DFT results

monoclinic (P21/c) ZrO2 with Si on 6.25% of the cation sites (clamped to the polar phase's (111) plane at +3% biaxial strain, in its own lowest orientation, one quasi-random Zr30Si2O64 cell) was studied in r²SCAN+rVV10, where its average effective coordination number of Si equals 5.0, its average bond length of Si equals 1.780 Å, its average effective coordination number of Zr equals 6.5, its average bond length of Zr equals 2.137 Å, its average effective coordination number of O equals 3.1 and its average bond length of O equals 2.093 Å. polar orthorhombic (Pca21) ZrO2 with Si on 3.12% of the cation sites and uncompensated vacancies on 1.56% of the O sites (stress-free, one quasi-random Zr31SiO63 cell) was studied in r²SCAN+rVV10, where its average effective coordination number of Si equals 5.2, its average bond length of Si equals 1.796 Å, its average effective coordination number of Zr equals 6.6, its average bond length of Zr equals 2.142 Å, its average effective coordination number of O equals 3.3 and its average bond length of O equals 2.119 Å. cubic zinc-blende GaN with Si substituted on 6.25% of the cation sites and 2.08% of the cation sites left vacant for charge compensation (0 GPa, Ga44Si3N48 quasirandom supercell, single configuration) was studied in r²SCAN+rVV10, where its average effective coordination number of Si equals 3.9, its average bond length of Si equals 1.767 Å, its average effective coordination number of Ga equals 4.0, its average bond length of Ga equals 1.940 Å, its average effective coordination number of N equals 3.8 and its average bond length of N equals 1.923 Å. Within r²SCAN+rVV10, the polar Pca2₁ phase of HfO2 with 6.25 cat.% Si ((001) epitaxial film, -1% biaxial strain, alloy modeled by one Hf30Si2O64 SQS) is found to have an average effective coordination number of Si of 5.5, an average bond length of Si of 1.810 Å, an average effective coordination number of Hf of 6.5, an average bond length of Hf of 2.112 Å, an average effective coordination number of O of 3.1 and an average bond length of O of 2.078 Å. rutile TiO2 with 1 Si for Ti in 16 formula units (stress-free, space group Fmmm) was studied in r²SCAN+rVV10 (remark: not checked against measurements), where its effective CN of Si atoms equals 6, its greatest distance of any Si atom from its ideal site equals 0.00 Å and its greatest distance of any O atom from its ideal site equals 0.15 Å. anatase TiO2 with 1 Si for Ti in 8 formula units ((001) film at +2% biaxial strain, space group P-42m) was studied in r²SCAN+rVV10 (remark: not checked against measurements), where its effective CN of Si atoms equals 5.9, its greatest distance of any Si atom from its ideal site equals 0.00 Å and its greatest distance of any O atom from its ideal site equals 0.16 Å.